{"compound": "non-crystalline HfO2 carrying 6.7 fluorine atoms per nm² of surface", "system": "surface Hf atom (bonded to 5 F and O, and to N of the adsorbate; 1.7 Å below the adsorbate-free surface's top heavy atom) beside intact adsorbed N2H4, coverage 0.84 per nm²", "method": "r2SCAN ΔSCF on r2SCAN+rVV10 geometries", "remark": "its lab check passed, but had no case like this; one small patch, and a learned potential made the glass; the surface is metastable, as it has a lower form; its calibration, in a metal, may not carry over; a bond of the surface opens; less sure for a transition metal in a compound", "Hf 4f7/2 core-level binding energy (CLBE, from the surface's pre-adsorption vacuum level, aligned to one measured peak) [eV]": 23.22}